Calculated properties

Compound, System, Theory, Remark, "Chlorine-tin distance in the transition-state geometry, for the bond that forms [angstrom]", "Aluminum-fluorine distance in the transition-state geometry, for the bond that forms [angstrom]", "Aluminum-chlorine distance in the transition-state geometry, for the bond that breaks [angstrom]", "Fluorine-tin distance in the transition-state geometry, for the bond that breaks [angstrom]", ν_imag of the transition state (lower bound) [cm^-1]
fluorinated rutile SnO2(110) (9.3 F/nm²), "ligand transfer F* + AlCl2(CH3) → Cl* + AlFCl(CH3), which hands Cl to a top Sn atom (originally bonded to 5 O and 1 F), surface area of 1.29 nm² per cell", r2SCAN+rVV10, sensitive to the slab's thickness, 2.41, 2.22, 2.50, 1.97, 58